Calculated properties

ordered PtTe0.5Se1.5 (P2/m), +1% equibiaxial strain in (001) by r²SCAN+D3(BJ) => lattice parameter along the a axis 6.669 Å, lattice constant b 3.853 Å, c lattice constant 10.18 Å, mass per unit volume 9.583 g/cm3, nearest-neighbor distance averaged over all atoms 2.553 Å, d_min(Pt–first shell) 2.515 Å
AlGaInSb3 (Imm2), under +4.5% shear between [010] and [100] by DFT (PBEsol) => nearest-neighbor distance averaged over all atoms 2.692 Å, d_min(Ga–first shell) 2.666 Å, longest Ga–X distance (X = first-shell neighbor) 2.675 Å
ReAg (Pm-3m) by DFT (r2SCAN) => ΔE_f 1.31 eV per atom
strontium tin oxide (SrSnO3) (P4/mbm), -2.25% equibiaxial strain in (001) by rigid-ion Morse (force field) => energy difference ΔE with respect to the unstrained lattice 11.90 meV atom⁻¹, mean biaxial stress (tension positive) -6.619 GPa
WS2 (P63/mmc), +0.75% uniaxial strain along [1-100] by PBE+D3(BJ) => total (electronic + ionic) dielectric constant 11.7
MnCrBi2O6 (C2/c) by PBE+U => lattice parameter along the a axis 9.495 Å, lattice constant b 5.750 Å, c lattice constant 9.765 Å, β (conventional cell) 107.8 °
ordered Ta0.5Nb0.5P (Pc), -1.5% equibiaxial strain in (001) by SevenNet-l3i5 (machine-learned potential) => energy difference ΔE with respect to the unstrained lattice 8.407 meV atom⁻¹, mean biaxial stress (tension positive) -5.598 GPa
VScNaO4 (Pmc21) by PBE+U => volume per atom 11.2 Å^3/atom